Computed values

Formula & Symmetry & System & Method & Remark & Kink formation energy [meV] & Mean distance between thermal kinks (estimated at 25 °C for independent kinks) [nm] & Mean distance between thermal kinks (estimated at 200 °C for independent kinks) [nm] & Mean distance between thermal kinks (estimated at 400 °C for independent kinks) [nm] \\
\hline
Pt & Fm$\bar{3}$m, No. 225 & kink on the close-packed B-type step (triangular microfacet) on the (111) surface, using the kinked (17 19 9) surface without reconstruction, kink separation 12.5 Å, terraces of width 8.0 Å & RPBE on rescaled PBEsol geometries & the same calculation in r2SCAN+rVV10 missed its lab check; not converged with the slab's thickness or the k-mesh & 261 & 3500 & 83 & 13 \\
W & Im$\bar{3}$m, No. 229 & kink in the [1$\bar{1}$1]-oriented step on the (110) surface, unreconstructed, from vicinal (13 11 $\bar{4}$) and (11 7 $\bar{2}$) surfaces, kink spacings 9.1 and 7.3 Å, terrace widths 9.3 and 8.7 Å, averaged over the two kink types & LDA on rescaled PBEsol geometries & the same calculation in r2SCAN+rVV10 missed its lab check & 456 & 7e+06 & 9800 & 350 \\